DFT results

pyrite-type platinum pernitride, Pb substitutional on Pt (Pb_Pt), 1 in 16 by DD-r2SCANH+SOC => calculated largest energy gap near the Fermi level 1.652 eV, calculated HOMO-LUMO energy gap ΔE_HL 1.652 eV
monoclinic Ge5S2Se2Te [#8], (010) face, 5.9 Å film by rev-vdW-DF2 => electron affinity (EA) 4.0 eV
tetragonal Ca5Mg4Y [#123], (110) face, 5.5 Å film by HSEsol => calculated bandgap 0.0 eV
tetragonal RhPtCu4 [#123] by r2SCAN => volume 13 Å³ per atom
monoclinic Zn4STeSe2 [#6] by LC-ωPBE => strong optical absorption onset E_onset at 10 μm⁻¹ 7.417 eV, reflectance at 589 nm 12.20 %, n(589 nm) 2.074, k (589 nm) 0.000, n(193 nm) 2.441, k (193 nm) 0.000
LaYPd4Al2 [P-6m2] by r2SCAN => electronic density of states near the Fermi level (within about 0.4 eV) 0.523 states/eV per atom
monoclinic HfTiS4 [#4], (100) face, 11.6 Å film by HSE06 => ionization potential (IP) 6.6 eV
trigonal RhTeBr [#156] by PET-OMat-S+D3(BJ) (machine-learned potential) => second-order elastic constant C44 13.42 GPa, Poisson's ratio (Voigt–Reuss–Hill average) 0.306
YAlO3 [Pnma] by optB88-vdW => calculated bandgap 5.7 eV
B2 iron monoaluminide, vanadium substitutional on Al, 1 in 16 by r2SCAN (remark: doubtful) => electronic density of states near the Fermi level (within about 0.4 eV) 0.551 states/eV per atom, spin polarization ratio near the Fermi energy -40.64 %, total magnetization of the cell 10.69 μB, maximum local spin moment 1.957 μB
monoclinic Ag4Zn2TiGeSe8 [#5] by PET-MAD-S 1.6 (machine-learned potential) => polycrystalline shear wave velocity 1.575 km/s, Θ_D (elastic) 181.1 K
monoclinic Al4As3Sb [#8], Ga substitutional on Al (Ga_Al) (site 3 of 6), 1 in 24 by r2SCAN+D3(BJ) => calculated largest energy gap near the Fermi level 1.369 eV, calculated HOMO-LUMO energy gap ΔE_HL 1.369 eV
monoclinic HgIn2PbCl4 [#12] by PET-OMat-S+D3(BJ) (machine-learned potential) => volume 29 Å³ per atom
Ta4Pt4AlIn3 [P-43m] by r2SCAN+SOC (remark: doubtful) => m_h* (harmonic average over directions) 0.409 m_e
monoclinic Na4MgSi2Se6 [#5], neutral Se vacancy defect (Vac_Se) (site 1 of 3), 26-atom cell by HSE06 => calculated largest energy gap near the Fermi level 2.664 eV, calculated HOMO-LUMO energy gap ΔE_HL 2.664 eV [measured: undoped Na4MgSi2Se6 (monoclinic, C2): band gap 2.85 eV]
tetragonal PbPdF4 [#140], Fe substitutional on Pd (Fe_Pd), 1 in 4 by DD-RSH-CAM (remark: doubtful) => calculated largest energy gap near the Fermi level 4.618 eV
In8Al, (100) thin film, about 10 Å thick by HSE06 => electron work function 3.8 eV
monoclinic InSb5Se4Te5 [#8], atomically thin sheet, 1 layer by TASK (remark: doubtful) => electron affinity (EA) 4.0 eV
rhombohedral CoNiCu2 [#166], (11-20) face, 3.7 Å film by HISS (remark: doubtful: the cells may be in different spin or electronic states, so their differences needn't come from the stated change) => total magnetic moment per atom 0.8 μB per atom
tetragonal V5S4 [#87], Ag substitutional on vanadium (Ag_V) (12-fold site), 1 in 15 by SG4 => electronic density of states near the Fermi level (within about 0.4 eV) 0.701 states/eV per atom
monoclinic HfTiNi2 [#11], (010) face, 7.9 Å film by r2SCAN => γ_surf 2.3 J/m^2
diyttrium carbide (Y2C), (11-20) thin film, about 7 Å thick, with La for the outermost Y by HSE06 => electron work function 2.4 eV
monoclinic calcium metaniobate (CaNb2O6) [#12] by HSE06 => formation energy from the elements -3.0 eV/atom [measured: CaNb2O6 (Pbcn): formation enthalpy -2675.2 kJ/mol, or -3.0807 eV/atom (298 K)]
orthorhombic Ru3GaAl2 [#65], (010) face, 12.6 Å film by r2SCAN => electronic density of states near the Fermi level (within about 0.2 eV) 0.917 states/eV per atom